DFT results

Task: estimate the HSE06+D3 result for a 2D form of Sb2S2Te [R-3m] (2-layer).
Answer: energy of cleavage 0.23 J m-2

Task: estimate the HISS result for the Rh4Cu(110) surface [I4/m] (4.2 Å thick film).
Answer: workfunction 4.56 eV

Q: What does GGA-PBEsol give for the (101) surface of BaCaPb [P4/nmm] (17.8 Å film)?
A: The conduction band minimum below the vacuum level is 3.73 eV.

Q: What does PBEsol+DMFT give for Cs on the Ba site (CsBa) (site 1 of 2) in four-layer hexagonal BaRuO3 (sublattice concentration 1/8) (remark: doubtful: the run may have ended in a false, metastable or unconverged electronic or spin state)?
A: The highest long-lived on-site d-electron moment in the paramagnetic (PM) phase is 1.057 μ_B and the max. instantaneous d moment is 1.879 μ_B.